{"formula": "WTc2Si", "sg": "Fm-3m", "case": "interstitial H", "xc": "r2SCAN meta-GGA", "binding energy of a single interstitial H atom [eV]": -1.20, "ΔV on adding one H atom [Å^3]": 2.9, "H-induced change in net cell magnetic moment (one atom added) [μB]": 0.00}
{"formula": "Er6NiAl5O18", "sg": "P-1, #2", "xc": "r2SCAN meta-GGA", "incompressibility [GPa]": 215}
{"formula": "MnIn17Ga18As35S", "sg": "Pm, #6", "xc": "r2SCAN+rVV10", "magnetic moment per atom [μB/atom]": 0.0}
{"formula": "CuGeO3", "sg": "C2/m, #12", "case": "(1 0 0) surface plane", "xc": "r2SCAN+U", "surface formation energy [J/m²]": 0.1}
{"formula": "ScTa3N6", "sg": "Ia-3", "xc": "TASK", "calculated energy band gap [eV]": 0.8}
{"formula": "AgAu3Sc4O8", "sg": "R-3m, #166", "case": "(10-14) surface plane", "xc": "r2SCAN meta-GGA", "surface formation energy [J/m²]": 1.7}
{"formula": "Ti4CuAu3", "sg": "Pmm2, #25", "case": "V_Cu^0, Cu-rich regime", "xc": "DFT (PBEsol)", "E_form [eV]": 1.9}
{"formula": "Y2CrO6", "sg": "C2/c, #15", "xc": "r2SCAN meta-GGA", "cell volume per atom [Å³/atom]": 12}
{"formula": "Ti3B8O6N8", "sg": "P2_1, #4", "case": "(0 0 1) surface plane", "xc": "r2SCAN meta-GGA", "surface formation energy [J/m²]": 0.1}
{"formula": "Fe2Co4ZnAl", "sg": "P4/mmm, #123", "case": "(1 0 0) surface plane", "xc": "r2SCAN meta-GGA", "surface formation energy [J/m²]": 2.3}
{"formula": "Ca3GeSe2S2", "sg": "Pmn2_1, #31", "xc": "r2SCAN+rVV10", "calculated energy band gap [eV]": 1.1}
{"formula": "CsRbAg2PdTe3", "sg": "P2_1/m, #11", "case": "(0 0 1) surface plane", "xc": "RPBE", "remark": "on (001), next to Cs and Te", "DFT-RPBE O2 dissociation barrier starting from the gas-phase molecule [eV]": 0.35, "RPBE activation energy for O2* dissociation [eV]": 0.68, "DFT-RPBE transition state energy for dissociative chemisorption of O2 [eV]": 0.35, "DFT-RPBE energy of side-by-side O2 dissociation products [eV]": -2.03}
{"formula": "Na2PbSn(SO4)3", "sg": "P2_13, #198", "xc": "r2SCAN meta-GGA", "shear modulus G [GPa]": 20, "Young's modulus of elasticity [GPa]": 51}
{"formula": "Cu3Al4O8", "sg": "P-1, #2", "xc": "r2SCAN+U", "formation energy [eV atom⁻¹]": -2.5}
{"formula": "LaWO4I", "sg": "Pc, #7", "case": "(1 0 0) surface plane, on: cation", "xc": "r2SCAN+U", "NH3 adsorption energy at a metal or metalloid cation site [eV]": -1.07}
{"formula": "Sr4Bi2O", "sg": "I4mm, #107", "xc": "r2SCAN+rVV10", "elongation of the Wulff polyhedron": 1, "area-averaged γ of the equilibrium crystal shape (ECS) [J/m²]": 0.66}
{"formula": "Cs2HfI4Cl2", "sg": "I4/mmm", "xc": "r2SCAN+rVV10", "formation energy [eV atom⁻¹]": -1.8}
{"formula": "Ti2Ir3O10", "sg": "Cmmm, #65", "xc": "r2SCAN meta-GGA", "shear modulus G [GPa]": 107, "Young's modulus of elasticity [GPa]": 283}
{"formula": "CsPd5SnTe2", "sg": "P4/mmm, #123", "xc": "r2SCAN+rVV10", "area-averaged γ of the equilibrium crystal shape (ECS) [J/m²]": 0.67, "percentage area of the main crystallographic form in the equilibrium habit [%]": 45, "flatness of the equilibrium crystal shape": 2.01, "elongation of the Wulff polyhedron": 1, "sphericity of the equilibrium crystal shape": 0.85, "formation energy of a 5 nm nanoparticle [eV atom⁻¹]": -0.490}
{"formula": "Zr2GeN", "sg": "P6_3/mmc, #194", "xc": "r2SCAN meta-GGA", "incompressibility [GPa]": 166}
{"formula": "NaMo8Sb", "sg": "P4/nmm, #129", "xc": "r2SCAN+rVV10", "formation energy [eV atom⁻¹]": 0.0}
{"formula": "CaGd15Ti15SiO48", "sg": "P1", "xc": "r2SCAN+U", "shear modulus G [GPa]": 76, "Young's modulus of elasticity [GPa]": 200}
{"formula": "Sr3LaAl8", "sg": "R3m, #160", "xc": "r2SCAN, from the Fermi surface", "mean plasma frequency [eV]": 4.02}
{"formula": "ZrSbPS2", "sg": "R3m, #160", "xc": "HSE06 hybrid DFT", "calculated energy band gap [eV]": 0.1}